First-principles data

| formula | space group | theory | calculated E_g^dir [eV] | bandgap calculated with spin–orbit coupling (SOC) [eV] |
|---|---|---|---|---|
| AcTaO4 | Cmc21 | HSE06 | 4.84 | 4.68 |